Simulation summary

| formula | space group | system | functional | result | measured |
|---|---|---|---|---|---|
| CuCoP2O7 | P1 | - | r²SCAN+U | net spin moment 0.00 μB/atom | - |
| YAlTiO5 | Pbam | - | DFT (r2SCAN) | static k value 15.0 | - |
| Na2Zn2O3 | P21/c | conduction electrons | r²SCAN+SOC | thermopower at 900 K for a doping level of 1e+18 cm⁻³ -477 μV/K; thermopower at 900 K for a doping level of 1e+19 cm⁻³ -282 μV/K; thermopower at 900 K for a doping level of 1e+20 cm⁻³ -116 μV/K | - |
| ScH2Br | R-3m | at T = 300 K | r²SCAN+rVV10 | phonon frequency at 50% of cumulative κ_lat (grain size 100 nm) 96 cm-1; phonon frequency at 90% of cumulative κ_lat (grain size 100 nm) 217 cm-1 | - |
| GaCrO3 | C2/c | at T = 600 K | r²SCAN+U | 3rd-order/2nd-order force ratio in percent for thermal displacements with classical statistics 21; Γ_4ph as a percentage of Γ_total for heat-carrying phonons 6; percentage contribution of tunneling to thermal conductivity 4 | - |
| LaCrOS2 | Pnma | at T = 600 K | DFT (r2SCAN) | heat-carrier mean free path (median) 17 nm; median velocity of the phonons responsible for heat conduction 2.7 km s⁻¹; median phonon scattering time for heat-carrying modes 6.0 ps | - |
| Na3B3O4(OH)4 | Cc | electrons | r²SCAN+SOC | peak τ-scaled power factor σS²/τ at 300 K 3.1 ×10¹⁰ W/(m K² s); peak τ-scaled power factor σS²/τ at 600 K 8.6 ×10¹⁰ W/(m K² s); peak τ-scaled power factor σS²/τ at 900 K 16 ×10¹⁰ W/(m K² s) | - |
| CoPSe | Pbca | conduction electrons | HSE06+SOC | thermopower at 300 K for a doping level of 1e+18 cm⁻³ -530 μV/K; thermopower at 300 K for a doping level of 1e+19 cm⁻³ -333 μV/K; thermopower at 300 K for a doping level of 1e+20 cm⁻³ -146 μV/K; thermopower at 300 K for a doping level of 1e+21 cm⁻³ -93 μV/K | - |
| scheelite-type BaMoO4 | I41/a | - | DFT (r2SCAN) | static k value 9.4 | static permittivity 9.3 (ceramic, microwave frequency) |
| Ba3Ge6O9N4 | P3 | conduction electrons | r²SCAN+SOC | thermopower at 900 K for a doping level of 1e+18 cm⁻³ -521 μV/K; thermopower at 900 K for a doping level of 1e+19 cm⁻³ -325 μV/K; thermopower at 900 K for a doping level of 1e+20 cm⁻³ -147 μV/K | - |
| alpha-Ta5Si3 | - | - | DFT (r2SCAN) | one-dimensional rms displacement of Ta atoms at 298 K 0.054 Å; one-dimensional rms displacement of Si atoms at 298 K 0.066 Å | - |
| KNaO | P4/nmm | valence-band holes | HSE06+SOC | peak τ-scaled power factor σS²/τ at 300 K 13 ×10¹⁰ W/(m K² s); peak τ-scaled power factor σS²/τ at 600 K 26 ×10¹⁰ W/(m K² s); peak τ-scaled power factor σS²/τ at 900 K 30 ×10¹⁰ W/(m K² s) | - |